* PbCdSSe (Pmm2), on the lattice of PbZnSSe: PBE average nearest-neighbour interatomic distance 2.696 angstrom, ⟨dNN⟩ (Cd site, 2-fold coordination) 2.560 angstrom
* orthorhombic ordered Si1.5Ge0.5C (Imm2), -4.5% biaxial strain in the (001) plane, other dimensions held: PBEsol average nearest-neighbour interatomic distance 1.922 angstrom, shortest bond length from Ge to its first coordination sphere 2.284 angstrom, maximum first-shell Ge–neighbour separation r_max 2.331 angstrom
* monoclinic TiGe3O8 (C2/m), on the lattice of SnGe3O8: PBE average nearest-neighbour interatomic distance 1.939 angstrom, ⟨dNN⟩ (Ti site, 6-fold coordination) 1.991 angstrom
* awaruite (Ni3Fe), -4.5% biaxial strain in the (001) plane, other dimensions held: PBE average nearest-neighbour interatomic distance 2.391 angstrom, shortest bond length from Fe to its first coordination sphere 2.391 angstrom, maximum first-shell Fe–neighbour separation r_max 2.448 angstrom
* Al2AsSb (Pmn21), -4.5% uniaxial strain along [010], other dimensions held: PBEsol average nearest-neighbour interatomic distance 2.468 angstrom, shortest bond length from Sb to its first coordination sphere 2.605 angstrom, maximum first-shell Sb–neighbour separation r_max 2.612 angstrom
* tetragonal CuMnSb (I-4m2), +2% biaxial strain in the (100) plane, other dimensions held: PBE average nearest-neighbour interatomic distance 2.664 angstrom, shortest bond length from Cu to its first coordination sphere 2.663 angstrom, maximum first-shell Cu–neighbour separation r_max 2.681 angstrom
* SbVC2, two-dimensional crystal, +2.4% biaxial strain in its plane: PBE average nearest-neighbour interatomic distance 2.035 angstrom, geometric thickness (center to center of the outermost atoms) 3.342 angstrom
* monoclinic YAl3N4 (Cm), on the lattice of InAl3N4: PBEsol average nearest-neighbour interatomic distance 1.907 angstrom, ⟨dNN⟩ (Y site, 4-fold coordination) 2.129 angstrom
* Cd2Sn2S3Te (P3m1), on the lattice of Cd2Zn2S3Te: PBEsol average nearest-neighbour interatomic distance 2.560 angstrom, ⟨dNN⟩ (Sn site, 4-fold coordination) 2.638 angstrom
* orthorhombic Nb2TiTaO8 (Pmmm), on the lattice of Nb2TiVO8: PBEsol average nearest-neighbour interatomic distance 1.967 angstrom, ⟨dNN⟩ (Ta site, 6-fold coordination) 1.987 angstrom
* In2O3 (Pbcn), -1.5% biaxial strain in the (100) plane, other dimensions held: PBE average nearest-neighbour interatomic distance 2.146 angstrom, shortest bond length from In to its first coordination sphere 2.140 angstrom, maximum first-shell In–neighbour separation r_max 2.331 angstrom
* hexagonal ScNi5 (P6/mmm), +2.4% biaxial strain in the (10-10) plane, other dimensions held: PBE average nearest-neighbour interatomic distance 2.467 angstrom, shortest bond length from Ni to its first coordination sphere 2.388 angstrom, maximum first-shell Ni–neighbour separation r_max 2.463 angstrom